Simulation summary

optB86b-vdW on r2SCAN geometries predicts that Pd_i migration in hexagonal titanium (Ti) in P6_3/mmc, #194 (remark: not checked against measurements; a lower path may be missing) has a solution energy at the highest saddle point, relative to bulk Pd of 1.56 eV. optB86b-vdW on r2SCAN geometries gives Zn migration by the interstitial mechanism in TaN in P-62m (remark: not checked against measurements; may not be converged with the cell's size) a solution energy at the highest saddle point, relative to bulk Zn of 10.19 eV. PBEsol on r2SCAN geometries gives Nb_i migration in hexagonal zirconium diboride (ZrB2) in P6/mmm, #191 (remark: not checked against measurements; may not be converged with the cell's size) a solution energy at the highest saddle point, relative to bulk Nb of 14.63 eV. RPBE on r2SCAN geometries gives Li migration by the interstitial mechanism in W in Pm-3n (remark: not checked against measurements) a solution energy at the highest saddle point, relative to bulk Li of 5.50 eV.